First-principles data

We ran DFT-PBEsol on Ti4PdPt3Ge4 (space group P-43m) (remark: doubtful) and found that its direction-averaged optical dielectric constant is 19.71 and its isotropically averaged refractive index n(λ → ∞) is 4.440.
We ran DFT-PBEsol on ScKTe2 (space group R3m) and found that its directional harmonic mean hole mass ⟨1/m_h*⟩⁻¹ is 0.301 m0.
When CsRbV2N4 (space group F-43m) is calculated with SevenNet-0 (machine-learned potential), the bulk modulus K is 105 GPa.
When nickel(II) telluride (space group R-3m) is calculated with r²SCAN+D3(BJ), the electronic density of states near the Fermi level (within about 0.2 eV) is 0.657 states/eV per atom and the avg. Fermi velocity v_F is 5.179 10⁵ m/s.
When Ge3Si5C8 (space group P3m1) is calculated with DFT-r2SCAN, the E_form is -0.09 eV atom⁻¹.
We ran MACE-MPA-0+D3(BJ) (machine-learned potential) on TeSe3O8 (space group Ama2) and found that its max. Γ phonon freq. (computed cell) is 840.3 cm^-1.
When RbLiCdTe2 (space group I-4m2) is calculated with DFT-PBEsol, the Debye temperature from elastic constants is 154.7 K.
When VPd5Zn (space group P4/mmm) is calculated with SG4, the electronic density of states near the Fermi level (within about 0.2 eV) is 0.459 states/eV per atom.